Q: What does r2SCAN+SOC give for a (10-10) slab of TiPdSi (titanium palladium silicide) (space group P-62m) (film 14.7 angstroms in thickness)?
A: The surface energy γ is 2.17 J/m².

Task: estimate the PET-MAD-S 1.6 (machine-learned potential) result for intermetallic Ta2Rh3(010) (space group Fdd2) (film 13.1 angstroms in thickness).
Answer: surface energy γ 2.86 J/m²

Q: What does r2SCAN give for the (001) surface of RbSnCl3 (space group P21/m) (7.8 Å film)?
A: The surface energy γ is 0.07 J/m².

Task: estimate the SCAN+rVV10 result for ordered Mg0.2Cd0.4Hg0.4Te(010) (space group Imm2) (film 9.2 angstroms in thickness) (remark: doubtful: it includes the strain energy of another functional's geometry).
Answer: surface energy γ 0.30 J/m²

Task: estimate the LDA result for a (11-20) slab of Mg2NiSi (magnesium nickel silicide) (space group P63/mmc) (film 8.2 angstroms in thickness) (remark: doubtful: it includes the strain energy of another functional's geometry).
Answer: surface energy γ 1.20 J/m²

Task: estimate the SevenNet-l3i5 (machine-learned potential) result for CuGeNO(010) (space group Pmc21) (film 6.7 angstroms in thickness).
Answer: surface energy γ 1.15 J/m²

Task: estimate the PBEsol result for a (001) slab of VTaO4 (vanadium tantalum oxide) (space group P21/c) (film 5.0 angstroms in thickness).
Answer: surface energy γ 1.27 J/m²

Q: What does r2SCAN give for intermetallic NiAgCu5(100) (space group I4mm) (film 3.9 angstroms in thickness) (remark: doubtful: it includes the strain energy of another functional's geometry)?
A: The surface energy γ is 1.69 J/m².

Q: What does HSE03 give for the (10-10) surface of Zr3Co2PtAl3 (space group P-62m) (18.0 Å film) (remark: doubtful: it includes the strain energy of another functional's geometry)?
A: The surface energy γ is 2.21 J/m².

Task: estimate the MEAM (force field) result for the (10-10) surface of MnFe (space group P-3m1) (6.3 Å film).
Answer: surface energy γ 1.75 J/m²

Q: What does PET-OMat-S (machine-learned potential) give for intermetallic FeNi2(110) (space group I4/mmm) (film 5.2 angstroms in thickness)?
A: The surface energy γ is 2.45 J/m².

Q: What does PBEsol give for the (110) surface of MgLa2Al (space group P4/mmm) (5.3 Å film)?
A: The surface energy γ is 0.92 J/m².